Calculations on a (001) film of InCl (about 9 Å thick, with Ag for the outermost In) with HSE06 yield a calculated VBM–CBM gap of 2.96 eV. Calculations on a neutral In vacancy in InGaTe2 in P4/mmm (32-atom cell, from the pure elements) with PET-OMAD-S (machine-learned potential) yield an energy of formation of 0.61 eV.